DFT results

An N atom (in C6H18N3Si; bonded to 2 C and Si) of reacted SiH(NMe2)3 (split into C6H18N3Si (on N and Si) and H (on N)) on bare β-Si3N4(0001) (coverage 0.67 per nm²) was studied in PBEsol ΔSCF on r²SCAN+rVV10 geometries (remark: not checked against measurements; the surface is metastable, as it has a lower form; other products may be lower), where its core-level N 1s binding-energy shift (relative to N bonded to 2 C and Si in gaseous SiH(NMe2)3) equals 0.10 eV.

Within r²SCAN on HSE06 geometries, As_O in bixbyite indium sesquioxide (charge +2, spin 1/2, about C1 symmetry, nucleus: O with 4 In at 2.14 to 2.24 Å, 3.56 Å from the atom with the most spin) (remark: this charge is never the stable one) is found to have a quadrupole coupling eQVzz/h of ¹⁷O of 1.54 MHz and a net spin on the atom (in its Voronoi cell) of 0.040 electrons.

The band of the Hf-O stretch of OH bonded to two Hf (mixed with the Hf-Cl stretch of Cl bonded to Hf; the lower in wavenumber of 2 such; one mode per cell) at the reacting site after the step O-HfCl3* + H2O → O-HfCl2(OH)* + HCl (earlier: HfCl4 binds at O-H and loses Cl as HCl) on OH-terminated amorphous HfO2 (6.7 OH nm⁻²) (1.2 nm² cell) was studied in rev-vdW-DF2 (remark: not checked against measurements; one small patch, and a learned potential made the glass; the product may have lower forms; less sure, as it couples to atoms that were held), where its infrared intensity (per cell, field normal to the surface) equals 6.3 km/mol.

the reaction Ti(cyclo[CCHCHCHCH])(CH3)2(Cp)* → Ti(CH3)2(Cp)* + cyclo[CCHCHCHCH]* on Si-terminated TiSi(210) (axes b < c < a) was studied in RPBE//rev-vdW-DF2 (remark: this method puts whole depositions too far uphill; an adsorbate's ring lies on the surface, and has nearly left its metal), where its reaction energy (each species adsorbed separately) equals -0.52 eV.

Ga-on-Al substitution close to the Al2O3/Al0.25Ga0.75N(0001) heterointerface (4.8 Å into the amorphous Al2O3 from interface 1, the Ga face, (0001), of Al0.25Ga0.75N against Al2O3, at a site bonded to 4 O) was studied in HSE06 (remark: one site in one model; a metastable level; this method missed its lab check), where its transition level above valence band of Al0.25Ga0.75N (-1/-2) equals 3.39 eV, its transition level below conduction band of Al0.25Ga0.75N (-1/-2) equals 0.32 eV, its transition level above valence band of amorphous Al2O3 (-1/-2) equals 4.00 eV and its transition level below conduction band of amorphous Al2O3 (-1/-2) equals 1.44 eV.

Within harmonic transition-state theory on optB88-vdW//rev-vdW-DF2, the reaction HCOOH* → HCOO* + H* on Ru(0001) precovered with 2.9 CH2CHCH2 per nm² (1.02 nm² cell) (remark: the same calculation in rev-vdW-DF2 missed its lab check on clean surfaces' barriers) is found to have a log10 of the backward rate constant in s⁻¹ (300 °C, per site at unit coverages) of 2.2.

Vacancy-mediated migration of Sb in zirconium mononitride (space group Fm-3m) (on N's site, paired with a vacancy of N) was studied in r²SCAN (remark: not checked against measurements; activation energies built on it missed their lab check), where its migration barrier (in all three dimensions) equals 3.13 eV and its top of the highest hop in which the guest moves (above the lowest guest-vacancy pair) equals 2.70 eV.

A C atom (in CH3; bonded to 3 H, and to Si of the surface) of reacted AlHMe2 (split into CH4AlCl (with Cl from the slab, on Cl) and CH3 (on Si)) on Si(100)-(2×1), with one Cl on each dimer atom (coverage 0.85 per nm²) was studied in r²SCAN ΔSCF on r²SCAN+rVV10 geometries (remark: its lab check passed, but had no case like this; other products may be lower), where its core-level C 1s binding energy (from the vacuum level of the adsorbate-free surface, calibrated to one measured line) equals 289.02 eV.